Calculated properties

Calculations on CdTi2C (space group P6_3/mmc) with r²SCAN+DMFT at 600 K with a fixed double counting, paramagnetic yield a paramagnet's gap by DMFT of 0.0 eV, a mass enhancement by DMFT of 1.11, an electronic heat capacity coefficient γ by DMFT, per formula unit of 4.6 mJ/(mol K²), a largest instantaneous local moment along one axis by DMFT of 1.56 μB and a paramagnet's largest lasting local moment along one axis by DMFT of 0.06 μB.

With PBEsol+DMFT at 600 K with a fixed double counting, paramagnetic, we obtain for Ti3Mn2In (space group P3m1) (double counting: fixed, bands: pbesol, kelvin: 600) a paramagnet's gap by DMFT of 0.0 eV, a lasting local moment by DMFT of 2.18 μB and a largest instantaneous local moment along one axis by DMFT of 2.84 μB.

Calculations on Co7Ti (space group Fm-3m) with PBEsol+DMFT at 600 K with a fixed double counting, paramagnetic yield a paramagnet's gap by DMFT of 0.0 eV, a mass enhancement by DMFT of 1.86, an electronic heat capacity coefficient γ by DMFT, per formula unit of 56.2 mJ/(mol K²), a largest instantaneous local moment along one axis by DMFT of 1.62 μB and a paramagnet's largest lasting local moment along one axis by DMFT of 0.60 μB.

With PBEsol+DMFT at 600 K with a fixed double counting, paramagnetic, we obtain for TaTi2Si2 (space group P4/mbm) (double counting: fixed, bands: pbesol, kelvin: 600) a paramagnet's gap by DMFT of 0.0 eV, a mass enhancement by DMFT of 1.10, an electronic heat capacity coefficient γ by DMFT, per formula unit of 6.0 mJ/(mol K²), a paramagnet's largest lasting local moment along one axis by DMFT of 0.10 μB and a largest instantaneous local moment along one axis by DMFT of 1.62 μB.

With r²SCAN+DMFT at 600 K with a fixed double counting, paramagnetic, we obtain for Ti2Sn (space group P63/mmc) a paramagnet's gap by DMFT of 0.0 eV, a largest instantaneous local moment along one axis by DMFT of 1.65 μB and a paramagnet's largest lasting local moment along one axis by DMFT of 0.19 μB.

Calculations on Ni2Tm4C5 (space group Pmm2) with PBEsol+DMFT at 600 K with a fixed double counting, paramagnetic (remark: 4f levels left out; 4f moments left out) yield a paramagnet's gap by DMFT of 0.0 eV, a mass enhancement by DMFT of 1.04, an electronic heat capacity coefficient γ by DMFT, per formula unit of 6.1 mJ/(mol K²), a largest instantaneous local moment along one axis by DMFT of 1.05 μB and a paramagnet's largest lasting local moment along one axis by DMFT of 0.01 μB.

With r²SCAN+DMFT at 600 K with J = 0 eV, paramagnetic, we obtain for Ba4Nb4O11 (space group P4/mmm) (j: 0.0, double counting: following, bands: r2scan, kelvin: 600) a paramagnet's gap by DMFT of 0.0 eV, a mass enhancement by DMFT of 1.22 and a largest instantaneous local moment along one axis by DMFT of 1.466 μB.

Calculations on Fe2Hf3Si3 (space group Cmcm) (double counting: fixed, bands: r2scan, kelvin: 600) with r²SCAN+DMFT at 600 K with a fixed double counting, paramagnetic yield a paramagnet's gap by DMFT of 0.0 eV, a mass enhancement by DMFT of 1.19, an electronic heat capacity coefficient γ by DMFT, per formula unit of 15.7 mJ/(mol K²), a paramagnet's largest lasting local moment along one axis by DMFT of 0.21 μB and a largest instantaneous local moment along one axis by DMFT of 1.68 μB.